DFT results

HISS run on Tl2InBiBr6 (space group R3) finished: computed widest gap near the Fermi level = 2.288 eV, computed gap between filled and empty levels = 2.288 eV
DFT-PBEsol run on Sc3Mn2PdGe3 (space group No. 38) (remark: not the ground state) finished: density of states within about 0.2 eV of the Fermi level = 0.725 states/eV per atom, spin polarisation near the Fermi level = -28.39 %, shear modulus (Hill average) = 69.58 GPa, Young's modulus (Hill average) = 173.0 GPa, largest spin moment on one atom = 2.199 μB, Poisson's ratio (Hill average) = 0.243
DFT-PBEsol run on Mg2Zn2SSe3 (space group No. 8) finished: computed band gap = 1.53 eV
hybrid DFT (HSE06) run on Mg4STe3 (space group No. 25), neutral vacancy on the Mg sublattice (next to 4 Te), supercell of 32 atoms finished: computed widest gap near the Fermi level = 1.685 eV, net spin moment of the cell = 1.999 μB, largest spin moment on one atom = 0.307 μB
hybrid DFT (HSE06) run on La5GaSe4 (space group No. 87), (100) surface, film 9.6 angstroms in thickness (remark: doubtful: it includes the strain energy of another functional's geometry) finished: surface energy = 0.85 J/m2
DFT-PBEsol run on ScMn4P2 (space group No. 136), (100) surface, film 13.5 angstroms in thickness (remark: doubtful) finished: density of states within about 0.2 eV of the Fermi level = 0.860 states/eV per atom
r2SCAN+rVV10 run on Sr2CdO3 (space group No. 164), (10-10) surface, film 6.1 angstroms in thickness (remark: doubtful: the cells may differ in a second way, such as a distortion that only some of them made, so their differences needn't come from the stated change) finished: surface energy = 1.42 J/m2
DFT (r2SCAN) run on Ti5RhPd4 (space group P4/mmm), (101) surface, 8.4 Å film finished: surface energy = 2.17 J/m2
optB88-vdW run on Rh4Zn3Sb (space group No. 139), neutral Zn antisite on the Sb site, supercell of 32 atoms finished: density of states within about 0.4 eV of the Fermi level = 0.332 states/eV per atom
DFT-PBEsol run on CaZn (space group R-3m), (11-20) surface, 8.7 Å film finished: work function = 3.29 eV
TPSSh run on Ga2SbAs (space group Cmmm) finished: computed band gap = 0.61 eV; vs observed: GaAs0.5Sb0.5 (alloy, F-43m): band gap 0.81 eV
SOGGA run on Rb2SiH5F (space group I4mm), neutral H vacancy (site 1 of 2), 36-atom cell finished: net spin moment of the cell = 1 μB, largest spin moment on one atom = 0.124 μB
DFT-PBEsol run on dipotassium hexafluorozirconate (K2ZrF6) (space group No. 15) finished: computed widest gap near the Fermi level = 5.829 eV, computed gap between filled and empty levels = 5.829 eV
PET-OMat-S (machine-learned potential) run on Zn4SeTeS2 (space group No. 8) finished: bulk modulus = 56 GPa
DFT-PBEsol run on SrPuO4 (space group No. 166), substitutional Ta impurity at the Pu site, 25% Ta-doped finished: lattice constant c = 18.02 Å, mean distance from the doped site to its 2 nearest neighbours = 1.933 Å, change in volume per atom = 0.409 %
MS-B86bl run on plutonium (Pu) (space group No. 70), (010) surface, film 6.9 angstroms in thickness finished: density of states within about 0.2 eV of the Fermi level = 3.054 states/eV per atom